Computed values

isolated Co adatom on one Au layer pseudomorphic with Ru(0001)
functional: transition-state theory on r2SCAN+rVV10
remark: not checked against measurements; the added element's arrangement is assumed
hop frequency per pathway in the easiest direction at 25 °C: 1e+11 s⁻¹

single Ru adatom on Cu(100) with Mg in a quarter of its top layer
functional: transition-state theory on RPBE with r2SCAN+rVV10's prefactor
remark: not checked against measurements; the adatom is metastable, as it's lower once it enters or rearranges the surface; the added element's arrangement is assumed
hop frequency per pathway in the easiest direction at 25 °C: 0.43 s⁻¹
hop frequency per pathway in the easiest direction at 100 °C: 180 s⁻¹
hop frequency per pathway in the easiest direction at 250 °C: 170000 s⁻¹
hop frequency per pathway in the easiest direction at 400 °C: 7.9e+06 s⁻¹

single Mo adatom on W(110) with Ru in a quarter of its top layer
functional: transition-state theory on r2SCAN+rVV10
remark: not checked against measurements; the added element's arrangement is assumed
hop frequency per pathway in the easiest direction at 25 °C: 1.5e-05 s⁻¹
hop frequency per pathway in the easiest direction at 100 °C: 0.045 s⁻¹
hop frequency per pathway in the easiest direction at 250 °C: 400 s⁻¹
hop frequency per pathway in the easiest direction at 400 °C: 61000 s⁻¹